Simulation summary

Q: What does r2SCAN with HSE06 band edges give for PdCoO2 on a Si(001) substrate (remark: this method failed a lab check: a barrier's change between two nitrides or other such compounds on Si or Ge)?
A: The electron barrier height is 0.360 eV and the hole barrier height is 0.759 eV.

Q: What does r2SCAN+rVV10 with HSE06 band edges give for P4/mmm Ba2Nb5O9(001) on Imma Zn2SnO4(010) [spinel (110)] (remark: this method failed a lab check: a barrier's change between two metals on one substrate)?
A: The electron barrier height is 0.119 eV and the hole barrier height is 2.70 eV.

Q: What does HSE06 + spin-orbit coupling give for Zn0.0625Cd0.9375Se/Hg0.25Cd0.5625Mg0.1875Se on Zn0.125Cd0.875Se(001)?
A: The band offset CBM(Hg0.25Cd0.5625Mg0.1875Se) − CBM(Zn0.0625Cd0.9375Se) is -0.138 eV, the band offset VBM(Zn0.0625Cd0.9375Se) − VBM(Hg0.25Cd0.5625Mg0.1875Se) is -0.0184 eV, the calculated band gap Eg of Zn0.0625Cd0.9375Se is 1.41 eV and the calculated band gap Eg of Hg0.25Cd0.5625Mg0.1875Se is 1.25 eV.

Task: estimate the r2SCAN+rVV10 with HSE06 band edges result for P63/mmc Ti2InN(0001) on F-43m AlP(110) (remark: this method failed a lab check: a barrier's change between two metals on one substrate).
Answer: electron barrier height 0.322 eV and hole barrier height 1.94 eV

Q: What does r2SCAN+rVV10 with HSE06 band edges give for a hexagonal BN(0001)/tetragonal GeO2(110) junction?
A: The band offset VBM(BN) − VBM(GeO2) is 2.72 eV and the band offset CBM(BN) − CBM(GeO2) is 4.49 eV.

Q: What does r2SCAN+rVV10 give for orthorhombic Ta5B6(010)/hexagonal WSe2(0001)?
A: The shortest interfacial contact distance is 2.92 Å.

Task: estimate the r2SCAN+rVV10 result for orthorhombic CuTe(001)/monoclinic Nb2O5(001).
Answer: shortest interfacial contact distance 3.09 Å and dipole-induced potential shift at the interface -0.566 eV

Task: estimate the r2SCAN+rVV10 with HSE06 band edges result for a hexagonal SrAgP(10-14)/TiO2(100) [P42/mnm] junction, lattice match 3.
Answer: band offset VBM(SrAgP) − VBM(TiO2) 3.26 eV and band offset CBM(SrAgP) − CBM(TiO2) 0.827 eV

Task: estimate the r2SCAN with HSE06 band edges result for RuSn on amorphous SiO2 (remark: a learned potential made the glass; doubtful).
Answer: hole barrier height 4.87 eV

Task: estimate the r2SCAN+rVV10 result for the (112) surface of CuAu-I ordered In0.5Ga0.5As.
Answer: surface formation energy 0.7 J/m^2

Task: estimate the r2SCAN result for the (10-14) surface of ordered Ba0.5Sr0.5Pb3 (space group #166).
Answer: workfunction 3.3 eV

Q: What does r2SCAN+rVV10 with HSE06 band edges give for a cubic IrP3(110)/cubic BaZrO3(110) junction, lattice match 2?
A: The band offset VBM(IrP3) − VBM(BaZrO3) is 3.92 eV and the band offset CBM(IrP3) − CBM(BaZrO3) is -0.0614 eV.

Q: What does r2SCAN+rVV10 give for β-MoTe2(001)/bcc Cs(110)?
A: The work of separation (WoS) is 0.756 J/m^2, the shortest interfacial contact distance is 3.60 Å and the contact potential difference V_CPD is 2.61 eV.

Task: estimate the r2SCAN result for ZrTi2Sb (space group Cmcm).
Answer: bulk modulus 117 GPa

Task: estimate the r2SCAN+rVV10 result for Fm-3m Mg2Ge(111) on P63/mmc InSe(0001).
Answer: work of separation (WoS) 0.361 J/m^2, shortest interfacial contact distance 2.95 Å and dipole-induced potential shift at the interface -0.742 eV

Task: estimate the r2SCAN+rVV10 result for Fm-3m Cu(111) on R-3m Sb(0001).
Answer: work of separation (WoS) 1.41 J/m^2, shortest interfacial contact distance 2.67 Å and contact potential difference V_CPD 0.700 eV

Q: What does r2SCAN+rVV10 give for Fm-3m Ag(100) on P4/nmm SrHBr(001) (remark: this method failed a lab check: work of separation)?
A: The work of separation (WoS) is 0.387 J/m^2.

Q: What does r2SCAN+rVV10 give for a CdCl2/GaGeTe van der Waals heterostructure?
A: The interlayer binding energy is 10.3 meV/Å^2, the interlayer distance is 3.65 Å and the interface dipole (ID) is -0.0119 eV.

Q: What does r2SCAN+rVV10 give for L12 NbRh3(100)/chalcopyrite CuAlTe2(001) (remark: this method failed a lab check: work of separation)?
A: The work of separation (WoS) is 2.42 J/m^2.

Q: What does r2SCAN+rVV10 with HSE06 band edges give for a rhombohedral RbDyS2(11-20)/cubic SrTiO3(100) junction (remark: 4f levels left out)?
A: The band offset VBM(RbDyS2) − VBM(SrTiO3) is 1.55 eV and the band offset CBM(RbDyS2) − CBM(SrTiO3) is 1.35 eV.

Task: estimate the r2SCAN+rVV10 result for bcc Li(111)/hexagonal Pm(0001).
Answer: work of separation (WoS) 1.29 J/m^2, shortest interfacial contact distance 3.05 Å and contact potential difference V_CPD -0.459 eV

Q: What does HSE06 with r2SCAN's spin-orbit shift give for a PbO/Sb2Te3 van der Waals heterostructure?
A: The calculated band gap Eg of Sb2Te3 is 0.718 eV and the calculated band gap Eg of PbO is 3.56 eV.

Task: estimate the r2SCAN+rVV10 result for orthorhombic TiSi(001)/cubic MgSe2(110) (remark: this method failed a lab check: work of separation).
Answer: work of separation (WoS) 1.67 J/m^2

Q: What does HSE06 + spin-orbit coupling give for In0.3125Ga0.6875As0.9375P0.0625/InP, (001) orientation, at the in-plane lattice constant of InP?
A: The band offset CBM(InP) − CBM(In0.3125Ga0.6875As0.9375P0.0625) is 0.252 eV, the band offset VBM(In0.3125Ga0.6875As0.9375P0.0625) − VBM(InP) is 0.505 eV, the calculated band gap Eg of In0.3125Ga0.6875As0.9375P0.0625 is 0.628 eV and the calculated band gap Eg of InP is 1.38 eV.